- one O2 molecule on free-standing monolayer 1H-MoS2 with a vacancy of one Mo and three of its S neighbours (cut from the upper face): HSE06-D3(BJ) on r2SCAN+rVV10 geometries (remark: r2SCAN+rVV10 missed its lab check on the few such cases measured; the defect has reconstructed, with an atom moved to another site; one such state, which may not be the lowest) energy relative to the free gas (dissociated and chemisorbed) -3.76 eV